DFT results

Crystal & System & Theory & Remark & Result \\
\hline
P atom inserted into amorphous W$_2$N & initially placed in the largest voids and relaxed, averaged over sites & RPBE on r2SCAN geometries & the same calculation in r2SCAN missed its lab check; a learned potential made the glass; some hops end in hardly any well; the glass settled further at some sites; single hops understate the barrier to diffusion & barrier of the easiest single hop 1.67 eV; solution energy at the easiest hop's saddle (against bulk P) 1.07 eV \\
Ta atom inserted into amorphous Ta$_4$N & initially placed in the largest voids and relaxed, averaged over sites & r²SCAN & this method missed its lab check; a learned potential made the glass; other atoms move most in some hops; single hops understate the barrier to diffusion & barrier of the easiest single hop 2.39 eV; solution energy at the easiest hop's saddle (against bulk Ta) 2.58 eV \\